First-principles data

an optimally tuned hybrid (PBE-based) run on brookite TiO2 finished: calculated E_g,dir − E_g,fund (OT hybrid functional) = 0.00 eV, tuned fraction of short-range exact exchange = 21.2 %, spread of the WF selected for tuning = 1.10 Å²
r2SCAN+rVV10 run on BaTa2O5F2 in I4/mmm finished: calculated band gap = 2.69 eV
r2SCAN+rVV10 run on KScSe2 in P-3m1 finished: total magnetic moment per atom = 0.00 μB/atom
r2SCAN meta-GGA run on K2PdI4 in P4/mmm finished: average volume per atom = 42.6 A^3/atom
r2SCAN meta-GGA run on IrB3S3 in R-3 finished: calculated density = 6.29 g/cm^3, E_hull (compound itself excluded from the hull) = 210 meV atom⁻¹, E_coh per atom = 5.17 eV per atom
DFT (PBE) run on MgC2O4 in P21/c finished: calculated density = 2.47 g/cm^3, E_hull (compound itself excluded from the hull) = 85 meV atom⁻¹, E_coh per atom = 5.90 eV per atom
r2SCAN meta-GGA run on LaNb3O6 in Cm, gap: HSE06, wavelength: 589, thickness: 500 finished: calculated E_P at the smallest direct gap = 1.80 eV
r2SCAN meta-GGA run on LuRhF8 in Cccm finished: largest local moment = 0.96 μB, saturation magnetic polarisation J_s = 0.00 T, energetic preference for ferromagnetism over the lowest-lying alternative ordering = -2 meV per magnetic atom